Simulation summary

At the HSE06 level, the HgAg2GeSe2Te2 (110) surface (Fmm2, No. 42) (6.1 Å thick film) (remark: doubtful: the cells may differ in a second way, such as a distortion that only some of them made, so their differences needn't come from the stated change) shows a conduction band minimum below the vacuum level of 4.2 eV. According to HSEsol, the (10-10) surface of CoAlF6 (R-3) (4.3 Å film) (remark: doubtful: this k-mesh is coarse for a metal) has a conduction band minimum below the vacuum level of 7.8 eV. According to LAK, the Bi2Mg3 (0001) surface (R-3c, No. 167) (17.2 Å thick film) has a conduction band minimum below the vacuum level of 4.5 eV. At the PBEsol level, the ordered AlP0.8Sb0.2 (010) surface (Cm, No. 8) (5.9 Å thick film) shows a conduction band minimum below the vacuum level of 5.2 eV. According to HSE06, the (110) surface of KNaPdSe2 (Cmc21) (14.3 Å film) has a conduction band minimum below the vacuum level of 3.6 eV. At the HSE06 level, a free-standing 2D crystal of GeI2 (P6_3mc, No. 186) (1L) shows a conduction band minimum below the vacuum level of 3.5 eV. At the r2SCAN level, the TaSnO3 (100) surface (C2, No. 5) (5.2 Å thick film) shows a conduction band minimum below the vacuum level of 4.3 eV. At the HSE06 level, the (110) surface of Tl2Se5 (C2/m) (12.3 Å film) shows a conduction band minimum below the vacuum level of 3.0 eV. At the HSE06 level, the YSeF (11-20) surface (P6_3/mmc, No. 194) (5.9 Å thick film) shows a conduction band minimum below the vacuum level of 3.3 eV. According to SCAN+rVV10, the (11-20) surface of SrSbAsO6 (P312) (5.1 Å film) has a conduction band minimum below the vacuum level of 3.4 eV. At the sX-LDA level, the ordered BeHg0.5Zn1.5S3 (100) surface (C2, No. 5) (5.6 Å thick film) shows a conduction band minimum below the vacuum level of 3.9 eV. According to HSE06+D3(BJ), a free-standing 2D crystal of UNI (P4/nmm, No. 129) (thickness of 2 layers) (remark: doubtful) has a conduction band minimum below the vacuum level of 3.8 eV. At the HSE06 level, the (100) surface of CsBeF3 (P212121) (7.2 Å film) shows a conduction band minimum below the vacuum level of 0.6 eV. According to HLE17, a free-standing 2D crystal of CrCu2Se4 (I-42m, No. 121) (thickness of 2 layers) has a conduction band minimum below the vacuum level of 6.4 eV. At the PBEsol level, the ordered In0.5Al0.5Se (11-20) surface (R3m, No. 160) (5.6 Å thick film) shows a conduction band minimum below the vacuum level of 4.1 eV. According to r2SCAN, Sn-site Bi in a sheet of Sn2GeS2Se4 (7.14% Bi doping) has a conduction band minimum below the vacuum level of 6.1 eV. According to mBEEF, a free-standing 2D crystal of ordered Hf0.5Zr0.5S0.5Se1.5 (Cm, No. 8) (thickness of 2 layers) (remark: doubtful) has a conduction band minimum below the vacuum level of 5.3 eV. According to rev-vdW-DF2, a free-standing 2D crystal of BiSc2SbTe6 (Pm, No. 6) (thickness of 2 layers) (remark: doubtful) has a conduction band minimum below the vacuum level of 5.8 eV. At the HSEsol+SOC level, the HgCu2SiS4 (100) surface (I-42m, No. 121) (13.5 Å thick film) shows a conduction band minimum below the vacuum level of 6.2 eV. According to EV93, a free-standing 2D crystal of ZrTeS4 (P2/m, No. 10) (thickness of 3 layers) has a conduction band minimum below the vacuum level of 4.3 eV. At the HISS+SOC level, the CsBr3 (010) surface (Pnma, No. 62) (16.4 Å thick film) shows a conduction band minimum below the vacuum level of 3.5 eV. At the HSE12 level, the ordered CuIn0.5Al0.5Se2 (100) surface (I-42m, No. 121) (14.2 Å thick film) shows a conduction band minimum below the vacuum level of 3.9 eV. At the BEEF-vdW level, the Y2MgTe4 (001) surface (C2/m, No. 12) (13.1 Å thick film) shows a conduction band minimum below the vacuum level of 4.7 eV. According to PBEsol, the (11-20) surface of Mg2PbS3 (P-3m1) (7.6 Å film) has a conduction band minimum below the vacuum level of 3.3 eV. According to HSE06@PBE, the theta-Al2O3 (100) surface (11.5 Å thick film) has a conduction band minimum below the vacuum level of 2.0 eV. In the lab, Al2O3 (amorphous) shows an electron affinity of 3 eV. According to r2SCAN, the SnIn2TeO8 (010) surface (Cmmm, No. 65) (7.0 Å thick film) has a conduction band minimum below the vacuum level of 6.0 eV. According to r2SCAN+D3(BJ), the MoScO4F (110) surface (C2/m, No. 12) (10.5 Å thick film) has a conduction band minimum below the vacuum level of 5.0 eV. According to HSEsol, the Mo2FeRbO8 (10-10) surface (P-3, No. 147) (14.8 Å thick film) (remark: not the ground state) has a conduction band minimum below the vacuum level of 4.1 eV. At the BLYP+D3(BJ) level, the Ag2SeO4 (001) surface (Fddd, No. 70) (9.4 Å thick film) shows a conduction band minimum below the vacuum level of 5.1 eV. According to PBEsol, the (010) surface of Cr2Ag2SbS6 (C2/m) (5.4 Å film) has a conduction band minimum below the vacuum level of 5.0 eV. According to PBEsol, a (11-20) film of HgZnS2 (about 8 Å thick (on the ordered crystal's own axes), with Se for the outermost S) has a conduction band minimum below the vacuum level of 4.3 eV. According to rev-vdW-DF2, a free-standing 2D crystal of WSTe has a conduction band minimum below the vacuum level of 3.8 eV.